DFT results

1. Ga4SbAs3 (space group P-43m, no. 215): r2SCAN+rVV10 density 5.42 g/cm³, energy above competing phases 29 meV/atom, cohesive energy 3.37 eV/atom